Q: What does PBE+U give for tetragonal Ni2(AsO4)F (I4_1/amd, No. 141)?
A: The E_form is -1.6 eV per atom.

Task: estimate the r2SCAN result for tetragonal LaMnCoGe2 (I-4m2, No. 119).
Answer: E_form -0.6 eV per atom

Task: estimate the r2SCAN result for β-cristobalite-type germanium oxide (I-42d, No. 122).
Answer: E_form -1.7 eV per atom
Experiment gives GeO2 (phase not stated) a formation enthalpy of -580 kJ/mol, or -2.004 eV/atom (298 K).

Q: What does r2SCAN give for tetragonal rubidium perchlorate (I4_1/amd, No. 141)?
A: The E_form is -0.7 eV per atom.
Experimentally, RbClO4 (Pnma) has a formation enthalpy of -435 kJ/mol (298 K).